DFT results

With PBEsol, we obtain for Au3AgBi2 in I4/mmm a density of states N(E) averaged over approximately EF ± 0.2 eV of 0.419 states/eV per atom, a C11 of 105.0 GPa, a C12 of 105.7 GPa, a C13 of 40.24 GPa, a C33 of 186.3 GPa and a C44 of -7.97 GPa.